First-principles data

ZrTi2C3 (space group No. 139), (110) slab, d_slab = 4.4 Å
functional: HISS
work function φ: 3.40 eV

PtAuGa2, (110) thin film, thickness: approx. 9 Å, indexing: ordered cell, substitution: Zn for outermost Ga
functional: GGA-PBEsol
work function φ: 4.34 eV